First-principles data

HfCl4 adsorbed at the bare (110) facet of NiAl, molecular adsorption, coverage 1.08 nm⁻²; vdW-DF2; length of the shortest adsorbate-to-surface Hf-Ni bond 2.58 Å